Calculated properties

Calculations on Al4NiLu [Cmcm, orthorhombic] with r2SCAN meta-GGA yield a theoretical band gap of 0.0 eV.
Calculations on Ba6Mg19In4 [C2/m] with r2SCAN meta-GGA yield a theoretical band gap of 0.0 eV.
Calculations on K3Ba70(BO3)24P23 [C2/m] with HSE06 hybrid DFT yield a theoretical band gap of 1.5 eV.
With DD-r2SCANH with spin-orbit coupling, we obtain for Nb3Sr2TlO10 [P4/mmm, tetragonal] a theoretical band gap of 3.6 eV.
Calculations on Zr16Np16C31 [R3m, rhombohedral] (spin-restricted) with r2SCAN meta-GGA yield a theoretical band gap of 0.0 eV.
With G0W0 with spin-orbit coupling, we obtain for β-GaS a theoretical band gap of 2.7 eV. Experiment gives GaS (P63/mmc) a band gap of 2.5 eV.
Calculations on Ti4Sr3Cs2O11F2 [I4/mmm, tetragonal] with HSE06 hybrid DFT yield a theoretical band gap of 3.0 eV.
With HSE06 hybrid DFT, we obtain for Ga3SbAs2 [Cmc2_1, orthorhombic] a theoretical band gap of 0.5 eV.
Calculations on Zn3Rb2O4 [C2/c, monoclinic] with HSE06 hybrid DFT yield a theoretical band gap of 3.1 eV.
With HSE06 hybrid DFT, we obtain for BeSiP2 [I-42d] a theoretical band gap of 1.9 eV.
Calculations on ZnGaAlTeSe3 [P1] with HSE06 hybrid DFT yield a theoretical band gap of 2.6 eV.
With r2SCAN+rVV10, we obtain for InGeAsS [P6_3mc, hexagonal] a theoretical band gap of 0.9 eV.
With r2SCANh, we obtain for FrRb11O11C12N12Se [P1, triclinic] a theoretical band gap of 5.2 eV.
Calculations on BeMg16Ca7F48 [Cm, monoclinic] with r2SCAN0 yield a theoretical band gap of 9.8 eV.
With r2SCAN meta-GGA, we obtain for Ga2Pt5 [Ibam, orthorhombic] a theoretical band gap of 0.0 eV.
Calculations on SnZn19CuGe19N40 [P1, triclinic] with r2SCAN meta-GGA yield a theoretical band gap of 0.6 eV.